[DFT (PBEsol)] InAuTe2 in P3m1, trigonal: cell parameter a = 4.538 Å, c-axis length = 7.342 Å, density = 7.191 g/cc, ⟨d_NN⟩ = 2.744 Å, shortest interatomic distance = 2.660 Å
[DFT (PBE)] ordered Ga0.125Al0.875 in Cmmm, orthorhombic, point defect Ga_Al^0 (next to 12 Al), 32-atom host supercell, Ga-rich regime (remark: doubtful: it includes the strain energy of another functional's geometry): ΔE_f = 0.18 eV